* low-cristobalite SiO2(101) (single-silanol coverage: 4.9 nm⁻²), band of the Si-O stretch of OH bonded to Si (mixed with the bend of OH bonded to Si; motion of the slab's own bonds; the lower in wavenumber of 2 such; one mode per cell) at the reacting site after the step O-HfCl3* + iPrOH → O-HfCl2(OiPr)* + HCl (earlier: HfCl4 binds at O-H and loses Cl as HCl), 1.6 nm² supercell: GGA-PBEsol (remark: such values missed their lab check in r2SCAN+rVV10; another conformer than in r2SCAN+rVV10; the product may have lower forms) harmonic vibrational wavenumber ν̃ 917 1/cm